Calculated properties

We ran r2SCAN+rVV10 on C2/c Pd5B2(100) on Cmcm MgTi2O5(001) (remark: this method failed a lab check: work of separation) and found that its interfacial work of separation is 1.36 J/m².

We ran a dielectric-dependent hybrid+SOC on the KTaO$_{3}$–YAl$_{0.25}$In$_{0.75}$O$_{3}$ heterointerface, pseudomorphic on SrTiO$_{3}$(001) and found that its barrier height for holes going from the first layer to the second layer is -0.429 eV, its theoretical band gap of the first layer is 3.854 eV and its theoretical band gap of the second layer is 5.338 eV.

We ran r2SCAN+rVV10 on Tl(0001) in contact with LiYF$_{4}$(112) (remark: this method failed a lab check: a work of adhesion's change between two substrates) and found that its interfacial work of separation is 0.28 J/m², its W$_{adh}$ (upper limit 2 × metal surface energy) is 0.28 J/m² and its wetting angle is 113 degrees.

We ran r2SCAN+rVV10 on Pnma YScO3(001) on Im-3m Ta(110) (remark: this method missed its lab check) and found that its normal component of the film's electronic dielectric tensor is 4.44.